| formula | symmetry | system | functional | remark | result |
|---|---|---|---|---|---|
| first transition state in the aqueous cleavage of the Si-Si bond of Si(AsH2)(SiH3)(OH)-SiH3 (a cluster model of silicon with arsenic) by OH⁻ | - | 3 further explicit waters, etchant at 1 mol/L, associative path; at this point: Si-O forms | ωB97M-V/SMD//B3LYP-D4 | - | Wiberg bond order (WBO) of the silicon–silicon bond to the leaving group 0.94; IAO atomic charge at the Si centre 0.70 e; intrinsic atomic orbital (IAO) charge of the departing silicon 0.35 e; Wiberg bond order (WBO) of the forming silicon–oxygen bond 0.12 |
| P6_3mc ZnO with a substitutional Ga_Zn concentration of 8.8×10²⁰ cm⁻³ (2.08% of Zn sites) | - | periodic charge-neutral doping, pristine r2SCAN lattice constants, SOC not included | LAK on r2SCAN geometries | the same calculation in HSE06 missed its lab check | calculated doping-induced band gap change between the host-like band edges -0.036 eV |
| gas-phase reaction Hf(MeCp)2Me(OMe) → Hf(MeCp)2HMe + HCHO | - | - | PBE0-D3(BJ) | not checked against measurements | reaction enthalpy at 298 K 238.2 kJ mol⁻¹; ΔS of reaction at T = 298 K and p = 1 bar 159 J/(mol K) |
| CH3O* on Ni/Si-terminated NiSi(111) | - | A = 1.16 nm² | r2SCAN+rVV10//rev-vdW-DF2 | not checked against measurements; may be far too high, as forms that rebuild the surface were set aside | adlayer formation energy per adsorbate at 10.4 nm⁻², from CH4(g), H2O(g) and H2(g) 0.43 eV |
| single gas-phase pair of neutral Ne and Ag atoms | - | lowest-lying state found, measured from the free-atom dissociation limit | scalar-relativistic Hartree-Fock | not checked against measurements | two-body interaction energy at 0.2 Å separation 8732.0 eV; two-body interaction energy at 0.25 Å separation 5371.9 eV; two-body interaction energy at 0.3 Å separation 3512.3 eV; two-body interaction energy at 0.35 Å separation 2428.5 eV; two-body interaction energy at 0.4 Å separation 1750.1 eV; two-body interaction energy at 0.45 Å separation 1275.4 eV |
| gaseous In(NHMe)⁺ | - | doublet, cation of: (methylamido)indium | ωB97X-D3(BJ) | - | Hirshfeld charge on In 0.72 e; Hirshfeld charge on the methylamido ligand 0.28 e; Hirshfeld ρs(In) 0.02; Hirshfeld spin population on the methylamido ligand 0.98 |
| quartz (O2Si) | P3_221, No. 154 | S dopant on an O site, charge +1, spin 1/2, about C1 symmetry, nucleus: Si with 3 O at 1.58 to 1.59 Å and 1 S at 2.17 Å, 2.17 Å from the atom with the most spin, mean of 2 alike | DD-PBE0 on HSE06 geometries | - | Voronoi spin population of the atom -0.003 electrons |
| N(CH3)3 on Ir(111) | - | - | detailed balance with unit sticking on optB88-vdW//rev-vdW-DF2 | the same calculation in rev-vdW-DF2 missed its lab check on binding energies | log10(kd/s⁻¹) for desorption at 200 °C 2.7; log10(kd/s⁻¹) for desorption at 300 °C 5.2; log10(kd/s⁻¹) for desorption at 400 °C 6.9 |
| gaseous CuCl(C2H4) | - | name: chloro(ethylene)copper | ωB97M-V//ωB97X-D3(BJ) | - | C 2p contribution to the orbital occupied by the extra electron at the optimized anion geometry 78 %; Cu 4s contribution to the orbital occupied by the extra electron at the optimized anion geometry 11 %; contribution from outside the free atoms' occupied shells to the extra electron's orbital in the optimised anion 5 %; r_rms of the extra electron's orbital in the relaxed anion 2.0 Å |
| the gas-phase ion-pair formation e⁻ + AlBr2I → AlBrI⁺ + Br⁻ + e⁻ | - | - | B2GP-PLYP-D3(BJ)//ωB97X-D3(BJ) | not checked against measurements | reaction threshold energy from thermochemistry at 0 K 8.18 eV |
| GaN(10-10) (clean surface) | - | etch step CH3Cl(g) → CH3 (on 1 N) + Cl (on 1 Ga) (CH3Cl breaking its C-Cl bond), in-plane cell area of 0.99 nm² | rev-vdW-DF2//r2SCAN+rVV10 | not checked against measurements | Ea (from the adsorbed state) 1.33 eV; TS energy relative to isolated reactants 0.59 eV; activation energy of the reverse reaction 2.89 eV |
| the gas-phase dissociative electron attachment e⁻ + AlMe3(thf) → AlMe2(thf) + CH3⁻ | - | thf: tetrahydrofuran | r2SCAN-D4//ωB97X-D3(BJ) | not checked against measurements | reaction threshold energy from thermochemistry at 0 K 3.51 eV |
| Al(111) with 3.6×10¹⁴ cm⁻² Cl adsorbed on the terrace | - | etch step *AlCl2 + *Cl → AlCl3(g) (the Al is an adatom, and takes Cl from the terrace), cell area 1.10 nm² | RPBE//r2SCAN+rVV10 | not checked against measurements | energy barrier 0.08 eV; overall energy barrier, desorption included (largest energy rise from any state to any later state) 0.31 eV |
| bcc Na | - | - | RPBE + Boltzmann transport with electron-phonon scattering | - | phonon contribution to the electrical resistivity at 295 K 4.42 μΩ-cm; electron mean free path λ at 295 K, from the ρλ product and the phonon-limited resistivity 33.4 nm |
| gaseous FeH(CO)3⁻ | - | triplet, anion of: tricarbonylhydridoiron | ωB97X-D3(BJ) | a ground state's spin is unsure | Hirshfeld charge on Fe -0.18 e; Hirshfeld charge on H -0.23 e; Hirshfeld group charge per coordinated carbonyl -0.20 e; Hirshfeld ρs(Fe) 1.98; Hirshfeld ρs(H) 0.02; spin population of each coordinated CO from Hirshfeld analysis 0.00 |
| reaction Ti(CH2)(CH3)Cp2* → Ti(CH3)Cp2* + CH2* on Si-terminated C54-TiSi2(111) | - | - | harmonic transition-state theory on optB88-vdW//rev-vdW-DF2 | the same calculation in rev-vdW-DF2 missed its lab check on barriers | log10 kf(200 °C) in s⁻¹ 5.6; log10 kf(300 °C) in s⁻¹ 6.9; log10 kf(400 °C) in s⁻¹ 7.7; log₁₀(k_−1/s⁻¹), reverse step, per site with θ = 1 for each reacting adsorbate, T = 300 °C 7.4 |
| a-Ga2O3 | - | Ga atom (bonded to 5 O at 1.83 to 2.26 Å), quenched, defect-free, sample ID 4 | HSE06 on r2SCAN geometries | such values missed their lab check; a learned potential made the glass | ⁷¹Ga quadrupole coupling constant (C_Q) -18.2 MHz |
| rutile cell of 8 TiO2 formula units in which silicon replaces 1 of the titanium atoms | - | (110) thin film at an equibiaxial strain of 0%, C2/m phase, axes of the rutile prototype with a ≤ b | PBEsol on r2SCAN+rVV10 geometries | this method missed its lab check; for one orientation of the dopants | optical dielectric constant along the a axis 6.72; high-frequency dielectric constant along b 6.72; optical-frequency dielectric constant for E ∥ c 8.04 |
| gas-phase NH2 elimination from AlF2(NH2)⁻ yielding AlF2⁻ | - | - | ωB97M-V//ωB97X-D3(BJ) | not checked against measurements | fragmentation energy at 0 K 2.79 eV |
| Al2Cu | I4/mcm, No. 140 | boron trapped by the copper vacancy, relative to the vacancy-free host, B adjacent to 2 Cu and 8 Al, B2H6 as B source and H2 as by-product, pure Cu as reservoir for the removed Cu | r2SCAN+rVV10 on rescaled r2SCAN geometries | not checked against measurements | solution energy E_sol excluding zero-point energy 1.61 eV; solution energy including r2SCAN zero-point energy 1.22 eV |
| subsurface fluorine occupying an interstitial position in Si-terminated Mo3Si(110) | - | energetically most favourable site up to 2.15 Å into the slab, at 1.5 F atoms per square nanometre | r2SCAN+rVV10 on rescaled rev-vdW-DF2 geometries | the same calculation in rev-vdW-DF2 missed its lab check on pure metals | energy of absorption per F atom from HF gas, releasing ½ H2 gas (negative for exothermic uptake) 4.20 eV; energy relative to adsorbed F 5.42 eV |
| otherwise H-covered 4H-SiC(11-20) | - | reaction BH2* → BH* + H* (decomposition of an adsorbed fragment; the group's H moves to a surface C atom that is bonded to its site) at two bonded surface atoms (Si-BH2 and bare C), surface supercell of 1.07 nm² | rev-vdW-DF2//r2SCAN+rVV10 | r2SCAN+rVV10 missed its lab check on barriers; other bonds change too; the surface rearranged as it relaxed | activation barrier relative to the start of the reaction pathway 1.89 eV; reverse reaction barrier 0.96 eV |
| wurtzite OZn | P6_3mc, No. 186 | F dopant on an O site paired with a Li dopant on a Zn site, charge 0, atom: Li with 3 O at 1.92 to 1.93 Å and 1 F at 2.12 Å, part of the defect | r2SCAN ΔSCF | such values missed their lab check, which had only other elements | Li 1s binding energy minus that of lithium substituting for zinc in charge state -1 0.90 eV; Li 1s BE shift due to initial-state effects, relative to the Li-on-Zn defect at q = -1 0.81 eV; final-state component of the Li 1s CLS (vs. Li_Zn with q = -1) 0.09 eV |
| single gas-phase pair of neutral Sn and Pt atoms | - | lowest-lying state found, measured from the free-atom dissociation limit | scalar-relativistic Hartree-Fock | not checked against measurements | two-body interaction energy at 0.4 Å separation 8495.3 eV; two-body interaction energy at 0.45 Å separation 5914.1 eV; two-body interaction energy at 0.5 Å separation 4257.0 eV; two-body interaction energy at 0.6 Å separation 2367.4 eV; two-body interaction energy at 0.7 Å separation 1365.5 eV; two-body interaction energy at 0.8 Å separation 809.0 eV |